Calculated properties

Measurements on Ag2O3 (Fdd2) find a formation enthalpy of 33.9 kJ/mol (298 K). DFT-r2SCAN predicts that Ag2O3 (space group Fdd2, orthorhombic) has an E_form of -0.04 eV per atom.

r²SCAN+rVV10 predicts that InRbSe6Sn2 (space group P63/mcm, hexagonal) has an E_form of -0.70 eV per atom.

DFT-r2SCAN predicts that AgI4Na2 (space group P-1, triclinic) has an E_form of -0.88 eV per atom.

PBEsol+DMFT at 600 K, paramagnetic gives Fe2La2O3S2 (space group I4/mmm, tetragonal) a largest instantaneous local magnetic moment along one axis from DMFT of 3.82 μ_B, a maximum persistent local magnetic moment along one axis in the paramagnetic state (DMFT) of 3.8 μ_B and a DMFT band gap in the paramagnetic phase of 2.2 eV.

r²SCAN+U gives BiCoO4 (space group Imma, orthorhombic) an E_form of -0.96 eV per atom.

r²SCAN+rVV10 predicts that the (10-1) Bi3Cl2F3O2 surface (space group P-1, triclinic) has a γ_surf of 0.29 J/m2.

DFT-r2SCAN gives MnNi2Be (space group P4/mmm) a volume of 10.2 Å³ per atom.

DFT-PBE gives V5CN4 (space group Amm2) a modulus of rigidity of 227 GPa and a Young's modulus of 551 GPa.

In the lab, NaFeO2 (phase not stated) shows a formation enthalpy of -706.1 kJ/mol (298.15 K). r²SCAN+U predicts that NaFeO2 (space group P21/c) has an E_form of -1.76 eV per atom.

DFT-r2SCAN gives Mn2Pd9Ru (space group P-3m1, trigonal) a net magnetization of 1.13 Bohr magnetons per atom.

r²SCAN+U predicts that NaLaNiMoO6 (space group R3) (element: Na) has a voltage averaged over the extraction of all sodium of 4.53 V.

Experiment gives N2O4 (solid, Im-3) a density of 1.979 g/cm³ (78 K). r²SCAN+rVV10 gives N2O4 (space group P-1, triclinic) a crystal density of 2.06 g/cc, an energy relative to competing phases of 13 meV per atom and an E_coh per atom of 3.72 eV per atom.